## Rb2HgF6 in Fm-3m
r2SCAN results
formation energy from the elements: -1.93 eV per atom

## NbWTe4 in P2/m
LDA results
remark: doubtful: it includes the strain energy of another functional's geometry
formation energy from the elements: -0.13 eV per atom

## cubic HfPdCuIn intermetallic in F-43m
TPSS results
DOS near EF (about ±0.2 eV): 0.382 states/eV per atom
average Fermi velocity: 5.129 10⁵ m/s

## rhombohedral potassium zinc antimonide (K4ZnSb2) in R-3m, (10-10) plane strained biaxially by +2%
HSE06 results
mean atomic volume: 44.9 Å³/atom